At the DFT (PBEsol) level, K4AgAu3C8 (Fmmm, #69) shows an E_mix (ref. KAgC2 and KAuC2, both P42/mmc) of -0.364 meV per atom.